- Ba2MgPt2 in Immm, no. 71: r2SCAN meta-GGA width of the hyperbolic frequency range 0.00 eV, mean imaginary part of the interband dielectric function from 800 to 2500 nm 21
- Sc5ZrN4 in C2/m, no. 12: r2SCAN meta-GGA width of the hyperbolic frequency range 0.00 eV, mean imaginary part of the interband dielectric function from 800 to 2500 nm 25
- Zr2Ni3Ga in P63/mmc: r2SCAN meta-GGA width of the hyperbolic frequency range 0.00 eV, mean imaginary part of the interband dielectric function from 800 to 2500 nm 54
- LaSc3Ag4 in P4/mmm, no. 123: r2SCAN meta-GGA width of the hyperbolic frequency range 0.00 eV, mean imaginary part of the interband dielectric function from 800 to 2500 nm 30